{"compound": "Cd₂₄Zn₇VO₃₂", "space_group": "No. 8", "method": "r2SCAN", "bulk modulus [GPa]": 111}
{"compound": "NaCuO", "space_group": "No. 139", "method": "r²SCAN+U", "bulk modulus [GPa]": 53}
{"compound": "Ni8InSn8O3(BO3)15", "space_group": "R3", "method": "r²SCAN+U", "bulk modulus [GPa]": 168}
{"compound": "BaSiN₂", "space_group": "No. 64", "method": "r²SCAN+rVV10", "bulk modulus [GPa]": 109}
{"compound": "SrBiFeTiO₆", "space_group": "No. 146", "method": "r²SCAN+U", "bulk modulus [GPa]": 122}
{"compound": "Li₃BN₂", "space_group": "No. 136", "method": "r2SCAN", "bulk modulus [GPa]": 75}
{"compound": "Cu₂ZrCl₆", "space_group": "No. 1", "method": "r²SCAN+D4", "bulk modulus [GPa]": 19}
{"compound": "Li₄Cr₃Ti₃Nb₂O₁₆", "space_group": "No. 8", "method": "r²SCAN+U", "bulk modulus [GPa]": 149}